Relaxed structures from a DFT study of Hf on Y's site next to N on O's site in Y2O3 (Ia-3)

They can include metastable forms and reference structures, such as a clean host or a free molecule. Learned potentials proposed many of the starting structures, and made any amorphous part.

A periodic cell (HfNO95Y63, charge +1, net moment 1 μB), relaxed in HSE06:
160
Lattice="0 -10.5872 -10.5872 10.5872 0 10.5872 -10.5872 -10.5872 0" pbc="T T T"
O -1.606 -11.864 -9.427
O -4.141 -14.281 -9.318
O -6.567 -17.034 -8.978
Y -2.63 -13.254 -7.958
Y -7.941 -18.53 -7.94
Y -4.95 -15.882 -7.943
Y -0.35 -10.589 -7.937
N -4.095 -11.549 -7.018
O -6.563 -14.694 -6.901
O 1.268 -9.427 -6.898
O -6.452 -19.567 -6.562
O -4.135 -17.471 -6.56
O -1.176 -12.185 -6.559
O -8.987 -17.141 -6.454
O -3.696 -14.576 -6.443
O -1.596 -9.312 -6.442
Y -5.297 -13.243 -5.632
Y 0.005 -7.934 -5.637
Y -2.647 -16.225 -5.287
Y -7.942 -15.534 -5.299
Y -2.618 -10.899 -5.254
Y 2.648 -10.241 -5.294
Y -5.291 -18.528 -4.946
Y 0.001 -13.235 -4.943
O -3.689 -19.907 -4.126
O -6.896 -17.143 -4.135
O -1.603 -14.613 -4.133
O -4.127 -12.182 -4.054
O 1.608 -11.857 -4.13
O -3.679 -9.303 -4.112
O -1.164 -17.492 -4.02
O -6.436 -14.26 -4.046
O 1.159 -8.979 -4.019
O -1.16 -6.893 -4.024
O -4.022 -17.043 -3.682
O -9.31 -14.721 -3.699
O 1.271 -14.723 -3.683
O -1.259 -11.75 -3.669
O 4.024 -9.427 -3.684
Y 2.646 -7.934 -2.653
Y -0.342 -5.29 -2.65
Y -2.649 -18.534 -2.638
Y -5.636 -15.883 -2.647
Y -0.347 -15.886 -2.644
Y -7.938 -13.231 -2.648
Y -2.644 -13.24 -2.646
Y 2.649 -13.237 -2.644
Y -4.944 -10.584 -2.646
Y 0.351 -10.585 -2.644
Y 5.639 -10.589 -2.648
Y -2.645 -7.93 -2.636
O -1.279 -20.038 -1.591
O 1.267 -17.049 -1.604
O -4.022 -14.726 -1.605
O -6.562 -11.744 -1.612
O 4.025 -11.746 -1.584
O -1.264 -9.422 -1.602
O 1.273 -6.447 -1.604
O -1.162 -14.283 -1.267
O -9.426 -12.195 -1.284
O 1.163 -12.187 -1.263
O -4.137 -8.983 -1.266
O 4.14 -6.903 -1.263
O -1.159 -3.687 -1.275
O -1.605 -17.16 -1.155
O -6.897 -14.611 -1.172
O -3.69 -11.857 -1.168
O 6.902 -11.863 -1.163
O 6.449 -8.993 -1.239
O -1.601 -6.557 -1.157
O 3.695 -14.602 -1.14
O 1.621 -9.309 -1.144
Y -0.01 -18.537 -0.338
Y -5.291 -13.234 -0.349
Y 5.311 -13.226 -0.341
Y -0.003 -7.936 -0.346
Y 2.646 -16.233 -0.003
Y -2.648 -15.547 0.002
Y -7.938 -10.932 -0.002
Y 2.634 -10.928 -0.015
Y 7.923 -10.26 0.009
Y -2.647 -10.239 0
Y 2.644 -5.632 -0.005
Y -2.649 -4.949 -0.007
Y -0.006 -13.236 0.344
Y -5.294 -7.941 0.349
Y 5.279 -7.937 0.35
Y 0.005 -2.646 0.337
O 1.619 -14.603 1.16
O -1.601 -11.856 1.157
O 3.705 -9.352 1.216
O -6.901 -9.316 1.158
O -3.691 -6.561 1.161
O 6.891 -6.604 1.161
O 1.603 -4.023 1.156
O 1.15 -17.488 1.271
O -4.136 -14.291 1.266
O -6.452 -12.193 1.266
O 4.195 -12.068 1.322
O -1.157 -8.979 1.271
O 9.376 -8.991 1.278
O 1.163 -6.9 1.273
O -1.269 -14.725 1.602
O 1.283 -11.747 1.604
O -4.022 -9.426 1.607
O 4.017 -6.462 1.603
O -1.27 -4.138 1.599
O 1.266 -1.155 1.599
O 6.446 -9.523 1.684
Y 0.342 -15.885 2.643
Y -2.65 -13.235 2.645
Y 2.641 -13.241 2.633
Y -5.64 -10.587 2.646
Y -0.348 -10.587 2.645
Hf 4.86 -10.549 2.623
Y -2.648 -7.937 2.647
Y 2.623 -7.918 2.646
Y 0.345 -5.288 2.649
Y 5.635 -5.292 2.648
Y 2.646 -2.643 2.646
Y 7.92 -7.957 2.68
O -4.024 -11.748 3.687
O 1.281 -9.426 3.689
O 9.303 -6.463 3.679
O -1.269 -6.446 3.694
O 4.021 -4.137 3.686
O 4.19 -9.058 3.94
O 1.176 -14.257 4.01
O -1.159 -12.193 4.018
O 3.775 -11.779 4.038
O 6.439 -6.9 4.027
O 1.155 -3.688 4.024
O -1.601 -9.317 4.134
O 1.61 -6.567 4.136
O 6.896 -4.026 4.131
O 3.687 -1.27 4.134
Y 5.293 -2.646 4.946
Y -0.008 -7.94 4.95
Y -2.648 -10.934 5.291
Y 2.642 -10.236 5.296
Y 7.939 -5.637 5.295
Y 2.649 -4.944 5.297
Y -0.001 -13.233 5.632
Y 5.311 -7.948 5.639
O 1.632 -11.86 6.419
O 3.694 -6.575 6.439
O 8.986 -4.023 6.445
O 1.165 -8.989 6.556
O 4.134 -3.691 6.567
O 6.451 -1.603 6.563
O -1.26 -11.748 6.89
O 4.027 -9.43 6.868
O 6.557 -6.456 6.895
Y 0.344 -10.587 7.94
Y 2.646 -7.94 7.94
Y 4.946 -5.293 7.941
Y 7.944 -2.647 7.933
O 6.559 -4.126 8.983
O 4.132 -6.898 9.315
O 1.599 -9.319 9.425

A periodic cell (HfNO95Y63), relaxed in HSE06:
160
Lattice="0 -10.5872 -10.5872 10.5872 0 10.5872 -10.5872 -10.5872 0" pbc="T T T"
O -1.609 -11.86 -9.427
O -4.134 -14.286 -9.318
O -6.495 -17.076 -9.03
Y -7.916 -18.561 -7.983
Y -4.943 -15.882 -7.943
Y -2.644 -13.233 -7.938
Y -0.345 -10.589 -7.94
O -6.563 -14.736 -6.914
O -4.024 -11.744 -6.892
O 1.268 -9.429 -6.9
O -6.454 -19.57 -6.555
O -4.129 -17.479 -6.568
O -1.163 -12.191 -6.558
O -8.982 -17.148 -6.458
O -3.688 -14.609 -6.45
O -1.611 -9.315 -6.446
Y -5.294 -13.234 -5.635
Y 0.007 -7.938 -5.644
Y -2.645 -16.223 -5.287
Y -7.944 -15.542 -5.299
Y -2.651 -10.927 -5.283
Y 2.65 -10.238 -5.301
Y -5.295 -18.529 -4.95
Y 0.001 -13.233 -4.945
O -3.688 -19.901 -4.135
O -6.899 -17.153 -4.133
O -1.603 -14.609 -4.126
O 1.604 -11.856 -4.13
O -3.694 -9.312 -4.093
O -1.154 -17.483 -4.022
O -6.454 -14.282 -4.03
O -4.145 -12.182 -4.012
O 1.155 -8.981 -4.022
O -1.171 -6.904 -4.014
O -4.023 -17.038 -3.689
O -9.323 -14.73 -3.696
O 1.274 -14.722 -3.687
O -1.273 -11.743 -3.686
O 4.024 -9.428 -3.685
Y -2.647 -18.527 -2.645
Y -5.642 -15.881 -2.649
Y -0.337 -15.882 -2.643
Y -7.949 -13.238 -2.648
Y -2.648 -13.227 -2.641
Y 2.649 -13.236 -2.648
Y -4.962 -10.58 -2.618
Y 0.341 -10.585 -2.647
Y 5.641 -10.586 -2.649
Y -2.661 -7.916 -2.628
Y 2.646 -7.941 -2.648
Y -0.349 -5.292 -2.647
O -1.282 -20.018 -1.607
O 1.305 -17.043 -1.604
O -4.022 -14.718 -1.607
O -6.566 -11.765 -1.623
O 4.025 -11.752 -1.604
O -1.3 -9.426 -1.602
O 1.267 -6.453 -1.604
O -1.156 -14.273 -1.269
O -9.447 -12.208 -1.288
O 1.16 -12.193 -1.271
O 6.45 -8.981 -1.269
O 4.133 -6.901 -1.269
O -1.174 -3.696 -1.269
O -1.591 -17.149 -1.159
O -6.901 -14.618 -1.162
O 3.694 -14.632 -1.161
O 6.896 -11.859 -1.16
O -3.694 -11.832 -1.151
O 1.595 -9.32 -1.158
O -4.215 -8.906 -1.183
O -1.603 -6.562 -1.148
Y 0.005 -18.535 -0.345
Y -5.301 -13.237 -0.348
Y 5.294 -13.235 -0.348
Y 0.002 -7.939 -0.345
Y 2.658 -16.241 0.01
Y -2.643 -15.533 0
Y -7.917 -10.911 -0.002
Y 2.647 -10.935 -0.001
Y -2.657 -10.219 0.013
Y 7.939 -10.241 0
Y 2.646 -5.641 0
Y -2.659 -4.954 -0.006
Y 0.002 -13.233 0.348
Y 5.293 -7.94 0.348
Y 0.001 -2.644 0.341
Hf -5.349 -7.977 0.374
N -6.793 -9.239 1.04
O -3.773 -6.615 1.103
O 1.619 -14.616 1.153
O -1.611 -11.843 1.153
O 3.687 -9.319 1.16
O 6.901 -6.564 1.158
O 1.599 -4.027 1.158
O 1.166 -17.475 1.264
O -4.131 -14.279 1.266
O -6.457 -12.217 1.267
O 4.138 -12.193 1.268
O -1.164 -8.974 1.271
O 9.429 -8.981 1.271
O 1.158 -6.903 1.272
O -1.264 -14.718 1.602
O 1.269 -11.746 1.604
O 6.562 -9.429 1.607
O -4.041 -9.342 1.573
O 4.024 -6.452 1.606
O -1.281 -4.148 1.604
O 1.266 -1.159 1.602
Y 0.353 -15.886 2.647
Y -2.648 -13.23 2.643
Y 2.648 -13.234 2.646
Y -5.652 -10.559 2.603
Y -0.347 -10.584 2.646
Y 4.947 -10.588 2.649
Y -2.646 -7.924 2.643
Y 2.649 -7.94 2.648
Y 7.94 -7.941 2.648
Y 0.35 -5.289 2.647
Y 5.641 -5.291 2.646
Y 2.645 -2.64 2.642
O -4.015 -11.732 3.666
O 1.269 -9.428 3.69
O 9.316 -6.451 3.689
O -1.27 -6.445 3.687
O 4.023 -4.137 3.692
O 1.161 -14.273 4.019
O -1.156 -12.188 4.018
O 4.137 -8.982 4.029
O 6.448 -6.9 4.028
O 1.159 -3.692 4.03
O 3.69 -11.861 4.134
O -1.612 -9.307 4.125
O 1.61 -6.565 4.139
O 6.899 -4.019 4.131
O 3.685 -1.264 4.126
Y 0.004 -7.938 4.949
Y 5.29 -2.635 4.934
Y -2.653 -10.93 5.284
Y 2.646 -10.243 5.294
Y 7.94 -5.639 5.291
Y 2.652 -4.95 5.3
Y -0.002 -13.235 5.634
Y 5.292 -7.941 5.65
O 1.601 -11.859 6.444
O 3.689 -6.57 6.49
O 8.98 -4.026 6.451
O 1.172 -8.977 6.565
O 4.146 -3.693 6.566
O 6.448 -1.6 6.555
O -1.279 -11.749 6.888
O 4.026 -9.436 6.901
O 6.561 -6.446 6.899
Y 0.338 -10.594 7.937
Y 7.938 -2.645 7.934
Y 2.659 -7.976 7.968
Y 4.954 -5.298 7.951
O 6.563 -4.133 8.98
O 1.565 -9.333 9.403
O 4.225 -6.961 9.394

A periodic cell (HfNO95Y63, charge -1, net moment 1 μB), relaxed in HSE06:
160
Lattice="0 -10.5872 -10.5872 10.5872 0 10.5872 -10.5872 -10.5872 0" pbc="T T T"
O -1.598 -11.855 -9.424
O -4.145 -14.288 -9.309
O -6.556 -17.026 -9.067
Y -7.847 -18.454 -7.858
Y -5.004 -15.951 -7.859
Y -2.662 -13.251 -7.945
Y -0.328 -10.579 -7.937
O -6.553 -14.618 -6.941
O -4.022 -11.744 -6.902
O 1.296 -9.412 -6.879
O -6.33 -19.753 -6.62
O -1.154 -12.193 -6.567
O -4.032 -17.524 -6.543
O -1.604 -9.326 -6.458
O -9.067 -17.144 -6.431
O -3.691 -14.62 -6.438
Y -5.297 -13.226 -5.648
Y -0.007 -7.942 -5.632
Y -7.863 -15.595 -5.358
Y -2.636 -16.236 -5.295
Y -2.644 -10.937 -5.299
Y 2.648 -10.253 -5.299
Y -5.349 -18.46 -5.002
Y 0.001 -13.234 -4.95
O 1.616 -11.861 -4.151
O -3.693 -19.886 -4.13
O -1.596 -14.608 -4.137
O -3.687 -9.318 -4.135
O -1.156 -17.484 -4.022
O -6.94 -17.146 -4.022
O -6.437 -14.279 -4.027
O -4.131 -12.184 -4.024
O 1.152 -8.993 -4.012
O -1.169 -6.903 -4.014
O -4.037 -17.026 -3.692
O -9.308 -14.732 -3.682
O 1.27 -14.723 -3.694
O -1.265 -11.748 -3.694
O 4.012 -9.417 -3.712
Y -2.66 -18.53 -2.659
Y -7.945 -13.248 -2.655
Y -2.648 -13.239 -2.654
Y 5.641 -10.57 -2.666
Y -5.649 -15.883 -2.633
Y -0.348 -15.882 -2.646
Y 2.656 -13.233 -2.65
Y -4.949 -10.59 -2.648
Y 0.34 -10.59 -2.641
Y 2.641 -7.95 -2.625
Y -2.652 -7.94 -2.639
Y -0.34 -5.292 -2.647
O -1.265 -20.011 -1.598
O 1.265 -17.041 -1.61
O -4.025 -14.708 -1.599
O -6.561 -11.741 -1.581
O 4.023 -11.737 -1.613
O -1.285 -9.442 -1.599
O 1.258 -6.462 -1.583
O -1.161 -14.274 -1.278
O -9.423 -12.187 -1.266
O 1.159 -12.198 -1.279
O -4.141 -8.993 -1.264
O 6.452 -8.978 -1.264
O -1.164 -3.696 -1.262
O -1.602 -17.149 -1.154
O 3.69 -14.604 -1.167
O -3.686 -11.861 -1.165
O 6.899 -11.853 -1.156
O 4.13 -6.902 -1.236
O -1.616 -6.571 -1.151
O -6.896 -14.601 -1.136
O 1.583 -9.327 -1.14
Y 0.01 -18.521 -0.331
Y -5.28 -13.225 -0.339
Y 5.299 -13.237 -0.339
Y -0.018 -7.947 -0.337
Y 2.641 -16.22 -0.006
Y -2.645 -15.532 0.006
Y -7.928 -10.899 0.018
Y 2.646 -10.935 -0.003
Y -2.671 -10.253 0.014
Y 7.943 -10.239 -0.001
Y 2.644 -5.648 0.005
Y -2.669 -4.96 0.021
Y -0.007 -13.236 0.346
Y -5.315 -7.951 0.347
Y -0.005 -2.645 0.34
Y 5.296 -7.94 0.357
O -1.6 -11.855 1.141
O 1.602 -14.601 1.153
O -6.874 -9.334 1.219
O 3.687 -9.313 1.16
O -3.695 -6.601 1.175
O 6.9 -6.566 1.164
O 1.607 -4.02 1.152
O 1.182 -17.478 1.285
O -4.151 -14.292 1.261
O 4.134 -12.176 1.263
O -6.37 -12.092 1.329
O -1.19 -8.998 1.267
O 9.433 -8.981 1.276
O 1.151 -6.903 1.277
O -1.274 -14.724 1.589
O 1.262 -11.73 1.591
O -4.125 -9.483 1.632
O 6.565 -9.431 1.607
O 4.021 -6.45 1.619
O -1.27 -4.137 1.608
O 1.283 -1.159 1.597
Y 0.333 -15.878 2.648
Y 2.636 -13.216 2.646
Y 4.944 -10.584 2.646
Y 0.348 -5.295 2.647
Y 2.648 -2.648 2.634
Y -2.686 -13.188 2.65
Hf -5.602 -10.643 2.689
Y -0.353 -10.597 2.651
Y -2.655 -7.968 2.665
Y 2.647 -7.94 2.651
Y 7.939 -7.941 2.651
Y 5.644 -5.289 2.651
N -4.103 -11.653 3.609
O 1.275 -9.428 3.686
O -1.25 -6.462 3.678
O 9.291 -6.452 3.688
O 4.021 -4.12 3.672
O 1.173 -14.281 4.017
O -1.148 -12.199 4.02
O 4.136 -8.973 4.025
O 6.446 -6.902 4.028
O 1.17 -3.674 4.013
O 3.67 -1.236 4.047
O 3.688 -11.827 4.134
O -1.575 -9.315 4.139
O 1.612 -6.556 4.135
O 6.894 -4.022 4.138
Y 0.005 -7.94 4.945
Y 5.31 -2.606 4.912
Y -2.683 -10.914 5.265
Y 2.646 -10.236 5.295
Y 7.936 -5.636 5.295
Y 2.658 -4.934 5.289
Y 0.011 -13.247 5.637
Y 5.294 -7.939 5.643
O 3.687 -6.56 6.441
O 1.613 -11.857 6.455
O 8.984 -4.03 6.455
O 1.157 -8.983 6.566
O 4.128 -3.681 6.555
O 6.446 -1.607 6.574
O -1.262 -11.758 6.906
O 4.024 -9.428 6.901
O 6.559 -6.454 6.901
Y 0.342 -10.594 7.94
Y 2.644 -7.934 7.935
Y 4.944 -5.285 7.934
Y 7.942 -2.641 7.935
O 6.561 -4.139 8.987
O 4.134 -6.905 9.291
O 1.618 -9.31 9.438

A periodic cell (HfNO95Y63, charge +1, net moment 1 μB), relaxed in DD-r2SCAN (26.7% exact exchange):
160
Lattice="0 -10.5661 -10.5661 10.5661 0 10.5661 -10.5661 -10.5661 0" pbc="T T T"
O -1.605 -11.84 -9.406
O -4.132 -14.252 -9.298
O -6.554 -16.999 -8.958
Y -7.925 -18.492 -7.923
Y -4.942 -15.849 -7.926
Y -2.623 -13.23 -7.94
Y -0.347 -10.568 -7.92
N -4.088 -11.526 -7.004
O -6.549 -14.662 -6.887
O 1.264 -9.407 -6.884
O -6.44 -19.527 -6.548
O -4.127 -17.437 -6.546
O -1.173 -12.161 -6.544
O -8.969 -17.106 -6.44
O -3.689 -14.547 -6.428
O -1.594 -9.294 -6.428
Y -5.287 -13.212 -5.62
Y 0.003 -7.918 -5.624
Y -2.642 -16.191 -5.275
Y -7.926 -15.504 -5.289
Y 2.642 -10.222 -5.282
Y -2.611 -10.875 -5.24
Y -5.281 -18.491 -4.937
Y 0.001 -13.208 -4.933
O -3.682 -19.867 -4.117
O -6.882 -17.107 -4.127
O -1.6 -14.584 -4.124
O 1.605 -11.833 -4.12
O -3.672 -9.284 -4.103
O -1.163 -17.458 -4.011
O -6.424 -14.23 -4.038
O -4.118 -12.158 -4.044
O 1.156 -8.96 -4.011
O -1.158 -6.879 -4.016
O -4.015 -17.009 -3.674
O -9.292 -14.691 -3.691
O 1.268 -14.693 -3.674
O -1.257 -11.727 -3.659
O 4.015 -9.407 -3.676
Y -2.644 -18.497 -2.632
Y -5.623 -15.85 -2.642
Y -0.345 -15.855 -2.638
Y -7.923 -13.205 -2.642
Y -2.639 -13.214 -2.639
Y 2.643 -13.21 -2.637
Y -4.937 -10.563 -2.639
Y 0.349 -10.562 -2.637
Y 5.625 -10.568 -2.642
Y -2.641 -7.913 -2.63
Y 2.64 -7.917 -2.648
Y -0.341 -5.278 -2.645
O -1.277 -19.998 -1.587
O 1.264 -17.016 -1.601
O -4.015 -14.697 -1.602
O -6.549 -11.72 -1.609
O 4.017 -11.722 -1.58
O -1.262 -9.402 -1.599
O 1.269 -6.433 -1.6
O -1.16 -14.254 -1.263
O -9.407 -12.17 -1.281
O 1.16 -12.162 -1.26
O -4.13 -8.963 -1.263
O 4.13 -6.888 -1.261
O -1.158 -3.679 -1.272
O -1.602 -17.126 -1.152
O -6.884 -14.581 -1.169
O -3.682 -11.833 -1.164
O 6.887 -11.838 -1.16
O 6.435 -8.975 -1.236
O -1.598 -6.543 -1.154
O 3.687 -14.572 -1.136
O 1.618 -9.288 -1.141
Y -0.011 -18.5 -0.335
Y -5.281 -13.208 -0.345
Y 5.299 -13.199 -0.336
Y -0.004 -7.918 -0.343
Y 2.64 -16.199 -0.002
Y -2.643 -15.518 0.003
Y -7.923 -10.908 -0.001
Y 2.628 -10.904 -0.014
Y -2.642 -10.22 0
Y 7.905 -10.241 0.012
Y 2.638 -5.618 -0.005
Y -2.644 -4.94 -0.007
Y -0.006 -13.209 0.342
Y -5.284 -7.924 0.348
Y 5.268 -7.921 0.347
Y 0.004 -2.64 0.335
O 1.615 -14.574 1.158
O -1.598 -11.832 1.155
O -6.888 -9.296 1.157
O 3.697 -9.334 1.217
O 6.877 -6.59 1.159
O -3.684 -6.546 1.159
O 1.599 -4.014 1.154
O 1.147 -17.453 1.27
O -4.128 -14.262 1.264
O -6.44 -12.169 1.264
O 4.188 -12.04 1.321
O -1.155 -8.96 1.269
O 9.356 -8.972 1.276
O 1.161 -6.886 1.271
O -1.267 -14.695 1.6
O 1.281 -11.722 1.602
O -4.015 -9.407 1.604
O 4.008 -6.449 1.601
O -1.267 -4.13 1.596
O 1.262 -1.153 1.596
O 6.43 -9.503 1.682
Y 0.338 -15.852 2.639
Y -2.645 -13.208 2.639
Y 2.637 -13.212 2.628
Y -5.628 -10.565 2.642
Y -0.346 -10.565 2.64
Hf 4.849 -10.525 2.616
Y -2.643 -7.921 2.642
Y 2.619 -7.901 2.642
Y 0.343 -5.277 2.645
Y 5.622 -5.281 2.643
Y 2.64 -2.637 2.642
Y 7.902 -7.943 2.675
O -4.017 -11.724 3.68
O 1.279 -9.407 3.681
O 9.283 -6.45 3.672
O -1.267 -6.432 3.687
O 4.012 -4.128 3.679
O 4.183 -9.041 3.931
O 1.173 -14.227 4.003
O -1.157 -12.169 4.01
O 3.766 -11.751 4.026
O 6.425 -6.886 4.019
O 1.152 -3.681 4.018
O -1.599 -9.298 4.126
O 1.606 -6.554 4.129
O 6.882 -4.018 4.123
O 3.679 -1.267 4.126
Y -0.008 -7.923 4.943
Y 5.281 -2.641 4.938
Y -2.643 -10.91 5.281
Y 2.637 -10.218 5.284
Y 7.922 -5.624 5.284
Y 2.643 -4.936 5.287
Y -0.002 -13.206 5.619
Y 5.299 -7.933 5.626
O 1.629 -11.836 6.407
O 3.686 -6.563 6.426
O 8.967 -4.015 6.432
O 1.163 -8.971 6.544
O 4.125 -3.683 6.555
O 6.438 -1.6 6.55
O -1.259 -11.724 6.877
O 4.019 -9.412 6.854
O 6.543 -6.442 6.881
Y 0.341 -10.566 7.924
Y 2.641 -7.925 7.925
Y 4.938 -5.282 7.926
Y 7.927 -2.641 7.917
O 6.544 -4.117 8.966
O 4.123 -6.884 9.297
O 1.596 -9.301 9.407

A periodic cell (HfNO95Y63), relaxed in DD-r2SCAN (26.7% exact exchange):
160
Lattice="0 -10.5661 -10.5661 10.5661 0 10.5661 -10.5661 -10.5661 0" pbc="T T T"
O -1.607 -11.836 -9.408
O -4.126 -14.258 -9.299
O -6.48 -17.043 -9.013
Y -7.901 -18.523 -7.967
Y -4.936 -15.851 -7.928
Y -2.64 -13.207 -7.922
Y -0.342 -10.568 -7.924
O -6.55 -14.706 -6.901
O -4.016 -11.721 -6.878
O 1.266 -9.41 -6.887
O -4.121 -17.444 -6.555
O -6.441 -19.532 -6.543
O -1.161 -12.167 -6.544
O -8.963 -17.115 -6.447
O -3.681 -14.581 -6.437
O -1.608 -9.297 -6.433
Y -5.284 -13.208 -5.622
Y 0.007 -7.922 -5.631
Y -2.64 -16.189 -5.277
Y -7.928 -15.513 -5.289
Y -2.647 -10.903 -5.272
Y 2.644 -10.22 -5.29
Y -5.285 -18.492 -4.942
Y 0.001 -13.207 -4.936
O -3.68 -19.862 -4.127
O -6.886 -17.119 -4.125
O -1.601 -14.58 -4.117
O 1.601 -11.832 -4.122
O -3.686 -9.294 -4.084
O -1.152 -17.449 -4.014
O -6.442 -14.254 -4.022
O -4.138 -12.158 -4.004
O 1.153 -8.964 -4.014
O -1.169 -6.891 -4.006
O -4.015 -17.004 -3.682
O -9.305 -14.701 -3.689
O 1.271 -14.692 -3.679
O -1.271 -11.72 -3.678
O 4.016 -9.41 -3.678
Y -2.642 -18.49 -2.639
Y -5.629 -15.85 -2.643
Y -0.334 -15.851 -2.637
Y -7.934 -13.213 -2.643
Y -2.643 -13.201 -2.635
Y 2.644 -13.209 -2.643
Y -4.954 -10.559 -2.612
Y 0.338 -10.564 -2.642
Y 5.628 -10.565 -2.644
Y -2.657 -7.901 -2.621
Y 2.641 -7.926 -2.643
Y -0.346 -5.282 -2.642
O -1.279 -19.978 -1.604
O 1.303 -17.01 -1.6
O -4.014 -14.689 -1.604
O -6.553 -11.743 -1.621
O 4.017 -11.729 -1.601
O -1.298 -9.407 -1.598
O 1.265 -6.441 -1.601
O -1.154 -14.245 -1.267
O -9.429 -12.185 -1.285
O 1.157 -12.169 -1.268
O 6.437 -8.963 -1.266
O 4.125 -6.888 -1.266
O -1.172 -3.689 -1.266
O -1.588 -17.115 -1.156
O -6.888 -14.59 -1.16
O 3.686 -14.602 -1.158
O 6.883 -11.835 -1.158
O 1.593 -9.302 -1.155
O -4.207 -8.886 -1.179
O -3.687 -11.808 -1.147
O -1.6 -6.549 -1.145
Y 0.005 -18.499 -0.343
Y -5.291 -13.211 -0.346
Y 5.284 -13.209 -0.345
Y 0.002 -7.923 -0.343
Y 2.654 -16.207 0.01
Y -2.638 -15.505 0
Y -7.903 -10.889 -0.004
Y 2.642 -10.912 -0.001
Y -2.652 -10.2 0.014
Y 7.923 -10.223 0
Y 2.64 -5.629 0
Y -2.655 -4.947 -0.006
Y 0.002 -13.207 0.346
Y 5.283 -7.924 0.346
Y 0 -2.64 0.339
Hf -5.338 -7.96 0.37
N -6.778 -9.218 1.031
O -3.768 -6.604 1.097
O 1.616 -14.587 1.151
O -1.608 -11.819 1.151
O 3.679 -9.3 1.158
O 6.887 -6.551 1.156
O 1.595 -4.02 1.155
O 1.163 -17.44 1.262
O -4.123 -14.25 1.263
O -6.444 -12.195 1.264
O 4.129 -12.169 1.266
O -1.162 -8.956 1.269
O 9.41 -8.963 1.268
O 1.156 -6.89 1.27
O -1.262 -14.688 1.599
O 1.267 -11.723 1.601
O 6.549 -9.41 1.604
O -4.034 -9.32 1.569
O 4.016 -6.44 1.603
O -1.279 -4.141 1.601
O 1.262 -1.157 1.599
Y 0.35 -15.855 2.641
Y -2.643 -13.204 2.637
Y 2.642 -13.208 2.641
Y -0.345 -10.562 2.641
Y 4.939 -10.567 2.643
Y -5.639 -10.538 2.597
Y -2.642 -7.907 2.637
Y 2.643 -7.925 2.643
Y 7.924 -7.925 2.643
Y 0.348 -5.279 2.642
Y 5.628 -5.281 2.641
Y 2.639 -2.635 2.637
O -4.008 -11.708 3.657
O 1.266 -9.41 3.682
O -1.268 -6.432 3.68
O 9.298 -6.438 3.682
O 4.015 -4.13 3.684
O 1.158 -14.245 4.011
O -1.154 -12.164 4.009
O 4.129 -8.964 4.021
O 6.435 -6.887 4.02
O 1.156 -3.685 4.023
O 3.682 -11.837 4.126
O -1.61 -9.289 4.116
O 1.607 -6.552 4.131
O 6.886 -4.011 4.123
O 3.678 -1.262 4.117
Y 0.004 -7.923 4.942
Y 5.279 -2.63 4.925
Y -2.648 -10.907 5.273
Y 2.641 -10.224 5.284
Y 7.924 -5.627 5.281
Y 2.647 -4.943 5.29
Y -0.003 -13.209 5.621
Y 5.281 -7.925 5.637
O 1.597 -11.836 6.431
O 8.962 -4.018 6.438
O 3.681 -6.558 6.478
O 6.435 -1.597 6.541
O 1.17 -8.958 6.552
O 4.137 -3.686 6.553
O -1.277 -11.725 6.874
O 4.018 -9.417 6.888
O 6.547 -6.433 6.886
Y 0.335 -10.573 7.921
Y 4.946 -5.288 7.936
Y 7.922 -2.64 7.918
Y 2.655 -7.961 7.955
O 6.549 -4.125 8.962
O 1.561 -9.317 9.383
O 4.22 -6.947 9.376
